Computed values

| Compound | Symmetry | Functional | Result |
|---|---|---|---|
| Re3Ge7 | Cmcm | DFT (r2SCAN) | density of states at the Fermi level 0.16 per eV per atom |
| tetragonal Cs₃YF₆ | No. 139 | r2SCAN shifted to the HSE06 gap | zero-frequency electronic refractive index 1.45; high-frequency dielectric constant 2.10; index of refraction at 589 nm 1.46; zero-frequency electronic birefringence Δn(0) 0.006; Δn at 589 nm 0.006; V-number 81 |
| Cu2P8Se3Br2 | Pbcm | r2SCAN+rVV10 | distance to the convex hull 0.0 meV per atom; cohesive energy 3.38 eV atom⁻¹; mass density 3.55 g/cm³ |
| NH4HF2 | Pmna | r2SCAN+rVV10 | elastic constant C44 16.1 GPa; elastic constant C55 9.3 GPa; elastic constant C66 9.4 GPa |
| hexagonal Nb₅Al₃B | No. 193 | DFT (r2SCAN) | bulk modulus B 171 GPa |
| monoclinic BaZnWF₇ | No. 14 | r2SCAN+U shifted to the HSE06 gap | lowest photon energy with direct absorption coefficient α_dir ≥ 1 μm⁻¹ 5.02 eV; calculated absorption onset relative to the band gap 1.78 eV; lowest photon energy with direct absorption coefficient α_dir ≥ 10 μm⁻¹ 7.55 eV; linear absorption coefficient (direct transitions, 589 nm) 0.00 per μm; theoretical maximum power conversion efficiency of a 0.5 μm thick solar cell from direct absorption 0.1 % |
| Cr3NiN | P21/m | DFT (r2SCAN) | largest spin magnetic moment in an atom-centered sphere 2.43 Bohr magnetons; altermagnetic stabilisation energy, min E_other − min EAM -118 meV per magnetic atom |
| Y6Ni2In | Immm | DFT (r2SCAN) | volume 26 Å^3/atom |
| tetragonal CrRuRh₂ | No. 139 | DFT (r2SCAN) | average Bader volume of Cr 9.7 Å3; average Bader volume of Ru 14.7 Å3; average Bader volume of Rh 15.0 Å3 |
| orthorhombic Sr₂SiS₄ | No. 62 | r2SCAN+rVV10 | electron effective mass along b 0.71 m0; electron effective mass along c 0.75 m0; electron effective mass along a 35 m0 |
| monoclinic Ag(NH₃)I | No. 11 | r2SCAN+rVV10 | Ag 4d orbital occupancy per atom 9.9; VBM-referenced center of mass of the occupied Ag 4d partial DOS -2.77 eV; N 2p orbital occupancy per atom 4.3; VBM-referenced center of mass of the occupied N 2p partial DOS -6.24 eV; H 1s orbital occupancy per atom 0.5; VBM-referenced center of mass of the occupied H 1s partial DOS -7.57 eV |
| rhombohedral KNa₂InF₆ | No. 146 | DFT (r2SCAN) | principal component of the electric field gradient at the potassium site 1.62 ×10²¹ V/m²; η of the EFG at K 0.00; abs(CQ) for K 2.36 MHz; highest pure quadrupole resonance frequency of potassium 1.18 MHz; principal component of the electric field gradient at the indium site 0.49 ×10²¹ V/m²; η of the EFG at In 0.00 |
| tetragonal Cu₂HgO₄ | No. 141 | DFT (r2SCAN) | average net Bader charge per Cu atom 1.31 e; average net Bader charge per Hg atom 1.10 e; average net Bader charge per O atom -0.93 e |
| tetragonal PtCuGa₄ | No. 123 | DFT (r2SCAN) | formation energy from the elements -0.4 eV atom⁻¹ |
| monoclinic C₇H₁₄AgF₃O₃S₄Si | No. 4 | r2SCAN+rVV10 | calculated bandgap 3.7 eV |
| hexagonal LaPd₃Zn₂ | No. 191 | DFT (r2SCAN) | principal component of the electric field gradient at the lanthanum site 8.09 ×10²¹ V/m²; η of the EFG at La 0.00; abs(CQ) for La 40.3 MHz; highest pure quadrupole resonance frequency of lanthanum 8.63 MHz; principal component of the electric field gradient at the palladium site -9.47 ×10²¹ V/m²; η of the EFG at Pd 0.24 |
| monoclinic CaNiCu₁₁ | No. 12 | DFT (r2SCAN) | abs(CQ) for Ni 9.72 MHz; highest pure quadrupole resonance frequency of nickel 5.39 MHz |
| monoclinic silver cyanate | No. 11 | r2SCAN+SOC | valence-band spin splitting Δv 0.00 meV; VB spin-splitting coefficient α 0.00 eV Å; CB spin splitting 0.00 meV; spin-splitting coefficient α for conduction electrons 0.00 eV Å |
| tetragonal Tl₃Pb₄ | No. 139 | DFT (r2SCAN) | Tl 6s orbital occupancy per atom 1.7; occupied Tl 6s band centre relative to EF -5.76 eV; Tl 6p orbital occupancy per atom 1.4; occupied Tl 6p band centre relative to EF -3.42 eV; Pb 6s orbital occupancy per atom 1.8; occupied Pb 6s band centre relative to EF -8.19 eV |
| monoclinic SrLaGa₂ | No. 11 | DFT (r2SCAN) | Sr 4d contribution to N(EF) in states per eV per Sr atom 0.33; La 5d contribution to N(EF) in states per eV per La atom 0.45; La 4f contribution to N(EF) in states per eV per La atom 0.058; Ga 4s contribution to N(EF) in states per eV per Ga atom 0.016; Ga 4p contribution to N(EF) in states per eV per Ga atom 0.47 |
| Ni2NbSb | P63/mmc | DFT (r2SCAN) | Ni 3d orbital occupancy per atom 8.9; occupied Ni 3d band centre relative to EF -2.75 eV; Nb 4d orbital occupancy per atom 4.4; occupied Nb 4d band centre relative to EF -3.19 eV; Sb 5s orbital occupancy per atom 1.5; occupied Sb 5s band centre relative to EF -11.45 eV |
| Hg2TeSe | P-4m2 | r2SCAN+rVV10 | volume-normalised absorption cross-section of a small spherical particle in water over 400–700 nm 12 μm²/μm³; volume-normalised absorption cross-section of a small spherical particle in water over 700–1350 nm 3.0 μm²/μm³ |
| rhombohedral NbMn₃ | No. 166 | DFT (r2SCAN) | formation energy from the elements 0.1 eV atom⁻¹ |
| cubic RhPtZnIn | No. 216 | DFT (r2SCAN) | unsigned on-site spin magnetic moment (Rh, w/ SOC) 0.14 Bohr magnetons; net spin moment μS from a spin-orbit calculation 0.19 μB per formula unit |
| Ba4SbPCl2 | P2/m | r2SCAN+rVV10 shifted to the HSE06 gap | calculated absorption onset relative to the band gap 0.09 eV; lowest photon energy with direct absorption coefficient α_dir ≥ 10 μm⁻¹ 2.12 eV; linear absorption coefficient (direct transitions, 589 nm) 9.9 per μm; theoretical maximum power conversion efficiency of a 0.5 μm thick solar cell from direct absorption 30.0 % |
| rhombohedral SrPd₂In | No. 166 | DFT (r2SCAN) | reflectivity at 450 nm 46 %; reflectivity at 550 nm 53 %; reflectivity at 633 nm 51 %; reflectivity at 650 nm 50 % |
| orthorhombic NbWB₂ | No. 26 | DFT (r2SCAN) | average Bader volume of Nb 11.8 Å3; average Bader volume of W 14.1 Å3; average Bader volume of B 8.8 Å3 |
| orthorhombic K₂PdSb₂ | No. 63 | r2SCAN+rVV10 | me* 0.57 m0 |
| rhombohedral Yb₃ScO₆ | No. 148 | DFT (r2SCAN) | average Bader volume of Yb 12.7 Å3; average Bader volume of Sc 8.3 Å3; average Bader volume of O 14.8 Å3 |
| La5Sn | C2/m | DFT (r2SCAN) | interband ε2 at 3 eV 11; interband ε2 at 5 eV 5.1 |
| monoclinic Y₅SnTe₅ | No. 12 | r2SCAN+rVV10 | density of states at the Fermi level 0.22 per eV per atom |
| CsTlFe2Cl6 | C2/c | r2SCAN+U+rVV10 | formation energy from the elements -1.4 eV atom⁻¹ |